First-principles data

1. monoclinic RbKSiO3 (C2/m, #12): r2SCAN meta-GGA cell volume per atom 17.1 Å^3/atom
2. rock-salt YS: r2SCAN meta-GGA enthalpy of formation -2.27 eV per atom
3. trigonal strontium calcium antimonide SrCa2Sb2 (P-3m1, #164): AFQMC on cohesion (with the RPA's size correction) cohesive energy from auxiliary-field quantum Monte Carlo 3.355 eV per atom, relative correlation contribution to the cohesive energy 38 %
4. A15 Nb3Pt (Pm-3n): PBEsol+DMFT at 600 K with a fixed double counting magnetic-ion contribution to the states at the poorer edge of the DMFT gap (0 if there is no gap or a wide band sets it) 0.00 %
5. YZrGa3 (Cmcm): the RPA on the bulk modulus (on r²SCAN's orbitals) B0 (RPA) 95.2 GPa
6. CrVO4-type VPO4 (Cmcm, #63): r²SCAN+U+rVV10 G-modulus 70 GPa, Young modulus 177 GPa
7. monoclinic Ca2Mg5Si8O22F2 (C2/m, #12): diffusion Monte Carlo on cohesion (with LDA's fixed nodes) E_coh (DMC) 6.15 eV per atom
8. orthorhombic strontium lead manganese sulfide SrPbMnS4 (Fdd2, #43): r²SCAN+U crystallographic density Dx 4.33 g/cm3, ΔE vs. competing phases 139 meV atom⁻¹
9. AgAsO2 (C2), (100) surface: r2SCAN meta-GGA surface energy per unit area 0.36 J/m2
10. L12 VPt3, (211) slab: r2SCAN meta-GGA surface energy per unit area 2.23 J/m2
11. monoclinic rubidium tungsten oxide Rb2W2O7 (P2_1/c, #14): r2SCAN meta-GGA cell volume per atom 15.5 Å^3/atom
12. cubic intermetallic Gd2IrHg (Fm-3m, #225), (100) slab: r²SCAN+rVV10 vacuum work function 3.10 eV
13. LaZnAl (C2/m): r2SCAN meta-GGA crystallographic density Dx 5.55 g/cm3, ΔE vs. competing phases 2 meV atom⁻¹, Fermi-level density of states 0.36 per eV per atom
14. orthorhombic iron oxide Fe3O4 (Cmcm, #63), u: 6.2, double counting: following, bands: pbesol, kelvin: 600: PBEsol+DMFT at 600 K with U = 6.2 eV, paramagnetic largest long-time local moment (z component, paramagnetic DMFT) 4.70 Bohr magnetons, largest instantaneous local magnetic moment along one axis from DMFT 4.73 Bohr magnetons
15. trigonal intermetallic Fe2Co3Ga (P-3m1, #164): r2SCAN meta-GGA maximum on-site magnetic moment 3.04 Bohr magnetons, Js 1.70 T, modulus of the electron spin polarization P(EF) 68 %, energy by which FM order is favored over the best competing order 108 meV per magnetic atom
16. monoclinic SiP2O7 (P2_1/c, #14), (010) slab: r²SCAN+rVV10 VBM depth below vacuum 9.45 eV
17. cubic GeAs4Se8 (F-43m, #216): r²SCAN+rVV10 cell volume per atom 25.4 Å^3/atom
18. rhombohedral scandium vanadium oxide Sc3VO6 (R-3, #148): r²SCAN+U crystallographic density Dx 4.07 g/cm3, ΔE vs. competing phases 3 meV atom⁻¹
19. triclinic Na2H4Te2O7 (P-1, #2): diffusion Monte Carlo on cohesion (with LDA's fixed nodes) E_coh (DMC) 3.57 eV per atom
20. cubic intermetallic Au2TiAl (Fm-3m, #225): OFR2 cell volume per atom 16.2 Å^3/atom
21. trigonal Si3Te2Se (P-3m1, #164): r²SCAN+rVV10 crystallographic density Dx 5.14 g/cm3, ΔE vs. competing phases 399 meV atom⁻¹, cohesive energy per atom 3.47 eV per atom, Fermi-level density of states 0.12 per eV per atom
22. CaF2-type PtAl2: r2SCAN meta-GGA relative energy of the rutile phase 398 meV atom⁻¹
23. orthorhombic niobium vanadium oxide NbVO4 (Pbcn, #60): r2SCAN meta-GGA calculated band gap 0.36 eV
24. cubic intermetallic Fe7Pt (Im-3m, #229): r2SCAN meta-GGA crystallographic density Dx 9.84 g/cm3, ΔE vs. competing phases 9 meV atom⁻¹, cohesive energy per atom 4.91 eV per atom, Fermi-level density of states 0.33 per eV per atom